Calculated properties

- silicon dangling bond with three carbon back bonds near the interface between SiO2 and the polar surfaces of 4H-SiC, 0.8 Å into the 4H-SiC from interface 1, the Si face, (0001), of 4H-SiC against SiO2, total charge 0, reaction: Si-H + NH3 → Si-NH2 + H2: HSE06 + transition-state theory with a kT/h prefactor (remark: one path at one site in one model; the bonds that change differ from those named; more than one step, with one saddle converged; not checked against measurements) log10 of the zero-point-corrected forward rate per second (at 125 °C) -10.5, log10 of the zero-point-corrected forward rate per second (at 400 °C) -0.7, log10 of the zero-point-corrected reverse rate per second (at 125 °C) -10.8, log10 of the zero-point-corrected reverse rate per second (at 400 °C) -0.9
- InN (space group #186), Ga on In's site at the I1 stacking fault on (0001), in the q = 0 charge state: PBEsol on r²SCAN geometries (remark: not checked against measurements) segregation energy (on the site nearest the fault plane, negative if bound) 0.013 eV, segregation energy (on the lowest site near the fault, negative if bound) 0.000 eV
- gas-phase dissociation nPrCHO → CH2CH2CHO + CH3, parent molecule: butanal: PBE0-D3(BJ)//ωB97X-D3(BJ) (remark: not checked against measurements) bond dissociation energy at 0 K 3.67 eV
- cubic GaP, substitutional aluminum on the gallium site, charge state q = 0: PBEsol distance from Al to P (the 4 nearest P) 2.36 Å, stretching force constant between Al and P (the 4 nearest P) 6.6 eV/Å²
- ferroelectric LiTaO3 (space group #161), molybdenum at an interstitial site, optimal growth conditions for doping, Mo at 0 eV on a chemical-potential scale where the pure element is 0: r²SCAN with HSE06 band edges (remark: a lower state may be missing; the guest may have taken a host atom's site; not checked against measurements) formation energy with Fermi level at valence band top (charge +3) -8.82 eV, formation energy with Fermi level at valence band top (charge +2) -4.71 eV
- InGaZnO4 (space group #10), substitutional nitrogen on the oxygen site next to a vacancy on the indium sublattice, Ga and Zn ordered in rows, charge 0, spin 1, on the In site with 6 O at a mean 2.19 Å and the O site with 1 Ga and 3 In at a mean 2.15 Å, about C1 symmetry, nucleus: In with 5 O at 2.09 to 2.26 Å and 1 N at 2.45 Å, 2.45 Å from the atom with the most spin: HSE06 (remark: the isotropic part lacks core polarization) principal ¹¹⁵In hyperfine value (smallest in size) 87.8 MHz, principal ¹¹⁵In hyperfine value (middle in size) 88.6 MHz, principal ¹¹⁵In hyperfine value (largest in size) 120 MHz
- amorphous SiOCN with 11% H (modelled as Si40O40N18C10H14), one H2O molecule, at one cell's lowest site, centred 1.99 Å from the nearest atom of the undisturbed glass, closest contact H to N 1.83 Å: rev-vdW-DF2 on r²SCAN+rVV10 geometries (remark: not checked against measurements; the glass is a bond-switching model; for the intact gas, which may also react with the glass) solution energy (from the free gas, negative if bound) -0.70 eV
- clean (110) surface of tungsten, reaction HfCp(NMe2)3 → C11H22HfN3* + H* (by C-H scission; HfCp(NMe2)3 = (cyclopentadienyl)tris(dimethylamido)hafnium) at a full inhibitor layer of HCOOH (bound by HCOOH → CHO2* + ½ H2; 7.4 per nm²), A = 1.48 nm², P = 10 Pa: transition-state theory on optB88-vdW//r²SCAN+rVV10 (remark: not checked against measurements; assumes that the H is carried off; the inhibitors move aside, over an unknown barrier; with estimated vibrations) log10 of the net rate per site in s⁻¹, ignoring competing reactions (150 °C) -8.7, log10 of the net rate per site in s⁻¹, ignoring competing reactions (250 °C) -8.4, log10 of the net rate per site in s⁻¹, ignoring competing reactions (350 °C) -8.2